Computed values

When C$_{12}$H$_{24}$CdN$_{10}$O$_{10}$ (P$\bar{1}$, No. 2) is calculated with r2SCAN+rVV10, the electrons per atom (filled shells, N 2p) is 3.3, the band centre from the valence band top (filled shells, N 2p) is -4.46 eV, the electrons per atom (filled shells, H 1s) is 0.5 and the band centre from the valence band top (filled shells, H 1s) is -5.82 eV.